compound  space group  system  theory  remark  result
Pb2Sn4TeSe5  C2  -  r²SCAN  -  formation energy -0.5 eV per atom
Al3PSb2  Imm2  -  PBEsol  -  volume 26 Å³ per atom
MgZr2Cu  P4mm  -  PET-MAD-S 1.6 (machine-learned potential)  -  shear modulus (Hill average) 29.83 GPa; Young's modulus (Hill average) 77.72 GPa; elastic constant C11 95.17 GPa; elastic constant C12 37.90 GPa; elastic constant C13 56.77 GPa; elastic constant C33 105.2 GPa
SrSnV2O8  P-3m1  -  PBEsol  -  bulk modulus 76 GPa
MoZr3Nb2N6  P-6m2  -  SCAN+rVV10  -  calculated band gap 0.0 eV
Ti6TeSe3  Amm2  -  rVV10  -  bulk modulus 53 GPa
Mg4SiSn  P4/mmm  -  PET-OMAD-S (machine-learned potential)  -  volume 23 Å³ per atom
SrMgZn2Ge2  P-3m1  -2.4% biaxial strain in the (0001) plane, other dimensions held  r²SCAN  without LO-TO splitting  highest zone-center phonon 254 cm⁻¹
Hf2Ta3NbC4  C2  -  PBEsol  -  bulk modulus 227 GPa
YZr3  Pmm2  -  sX-LDA  doubtful: the average over energy may be far from the value at the Fermi level itself, and can even change the other way  density of states within about 0.2 eV of the Fermi level 0.723 states/eV per atom; mean Fermi velocity 3.118 10⁵ m/s
SrFeCoSi2  I-4m2  +1.5% biaxial strain in the (001) plane  PBEsol  without LO-TO splitting  highest zone-center phonon 405 cm⁻¹
BaAgAl3  I4mm  -  PBEsol  doubtful  Drude plasma energy (along c) 4.234 eV